First-principles data

With revTPSS, we obtain for Ti8C5 in R-3m a density of states within about 0.4 eV of the Fermi level of 0.497 states/eV per atom. With MACE-MPA-0 (machine-learned potential), we obtain for a neutral Mo vacancy (next to 3 S and 3 Se) in a sheet of Mo3S4Se2 (27-atom cell, from the pure elements) a formation energy of 4.6 eV. Calculations on Mg2SnGeO6 in R3 with DFT-PBEsol yield a static dielectric constant of 12. With AM05, we obtain for a nanosheet of molybdenum disulfide (MoS2) a calculated band gap of 1.7 eV. Calculations on a nanosheet of MoSSe in P-3m1 (layer number N = 1) with PBE+D3(BJ) (remark: doubtful) yield an ionization potential of 5.2 eV. Calculations on a substitutional zinc impurity at the gallium site (site 2 of 5) in Ga5AlAs6 in P3m1 (substituted fraction x = 1/15) with DFT-PBEsol yield a substitution energy of 0.7 eV. Calculations on a substitutional aluminum impurity at the silicon site in CoNi3Si8 in Pm-3m (6.25% Al doping) with DFT-PBEsol yield a lattice constant a of 5.363 Å, a mean distance from the doped site to its 4 nearest neighbours of 2.365 Å and a change in volume per atom of 0.379 %. Calculations on Ti2CuAl in Pmmm with WC yield a density of states within about 0.4 eV of the Fermi level of 0.945 states/eV per atom. With AM05, we obtain for the (110) surface of TiVSi4 in F222 (8.1 Å film) a density of states within about 0.2 eV of the Fermi level of 0.637 states/eV per atom. With DFT-r2SCAN, we obtain for the (110) face of mercury telluride (HgTe) in F-43m (thickness t = 6.9 Å) a mean distance to the nearest neighbour of 2.798 Å, a distance between the film's outermost nuclei of 5.022 Å and a shortest distance between two atoms of 2.788 Å. Calculations on a neutral Ga-on-As antisite (site 2 of 3) in Ga2Al2PAs3 in P1 (32-atom cell) with DFT-PBE (remark: doubtful: the moment doesn't fit the electron count, so bands are partly filled on this k-mesh) yield a net spin moment of the cell of 1.302 μB and a largest spin moment on one atom of 0.182 μB. Calculations on a substitutional arsenic impurity at the sulfur site (site 1 of 3) in a sheet of TaSn2S3Se3 (substituted fraction x = 1/9) with DFT-PBE (remark: doubtful) yield a work function of 5.4 eV.